Ta₂Cr₃CN₄ (space group Amm2, no. 38), at the lattice parameters of Ta₂Nb₃CN₄ | GGA-PBEsol | DOS near E_F (about ±0.2 eV) 0.484 states/eV per atom | spin polarization near E_F 41.28 % | largest on-site spin moment 1.266 μ_B
Ge2Ga2Te5 (space group P-3m1), +1% biaxial strain in the (0001) plane | LDA (remark: doubtful) | DOS near E_F (about ±0.2 eV) 0.380 states/eV per atom | energy difference ΔE with respect to the unstrained lattice 1.419 meV per atom
RuNiAl2 (space group P4/mmm), at 6 GPa | GGA-PBE | DOS near E_F (about ±0.2 eV) 0.350 states/eV per atom
TaMo3 (space group Cmmm) | GGA-PBE | DOS near E_F (about ±0.2 eV) 0.480 states/eV per atom | Fermi velocity averaged over the Fermi surface 6.707 10⁵ m/s | orientationally averaged unscreened plasma frequency 6.937 eV | direction-averaged ρλ 8.744 10⁻¹⁶ Ω m²